DFT results

compound	symmetry	case	method	remark	result
BrH3O	R3m	nitrogen substitutional on oxygen, 1 of 9 replaced	CAM-B3LYP	doubtful: differences from other cells or methods may come from unequal k-meshes, smearings or other settings	highest spin magnetic moment among all atomic sites 0.321 μB
Pb4SnTe5	I4/mmm	(100) slab, slab thickness = 4.5 Å	r2SCAN	-	surface energy per unit area 0.21 J m-2
AgPd2Sr5	Fmmm	neutral silver antisite on the palladium site, 32-atom simulation cell	r2SCAN	-	D(E) averaged from about 0.4 eV below to about 0.4 eV above EF 0.593 states/eV per atom
antiperovskite InNTi3	-	calcium substitutional on indium, 1 of 8 replaced	MS0	doubtful: the moment doesn't fit the electron count, so bands are partly filled on this k-mesh	cell spin magnetic moment 2.879 μB; highest spin magnetic moment among all atomic sites 0.231 μB
In12ScSr3	P4/mmm	lead substitutional on indium (site 3 of 5), 1 of 24 replaced	PBEsol	-	a 4.700 Å; unit-cell parameter c 18.73 Å; average distance from the dopant site to its 12 nearest neighbors 3.402 Å; lattice volume change on a per-atom basis 0.771 %
In2NP	P3m1	tin substitutional on phosphorus (site 3 of 4), x_Sn = 8.33%	r2SCAN	-	a 3.845 Å; unit-cell parameter c 25.73 Å; average distance from the dopant site to its 4 nearest neighbors 2.740 Å; lattice volume change on a per-atom basis 1.250 %
Ba3NiO5	I4/mcm	sulfur substitutional on oxygen (next to 6 Ba), 1 of 20 replaced	vdW-DF2	doubtful: it includes the strain energy of another functional's geometry	energy of substitution 2.12 eV
beta-MoNi4	-	(101) slab, slab thickness = 6.0 Å	PET-OMat-S (machine-learned potential)	-	surface energy per unit area 2.79 J m-2